1. W on In's site near the interface of amorphous HfO2 on amorphous In3GaZn2O8, 0.7 Å into the amorphous In3GaZn2O8 from interface 2, at a site bonded to 6 O: TASK (remark: one site in one model; one charge is only metastable; the glass itself may hold the carrier; includes a wider rearrangement of the stack; not converged with the cell's size) ε(+3/+1) − E_VBM, a-In₃GaZn₂O₈ 2.52 eV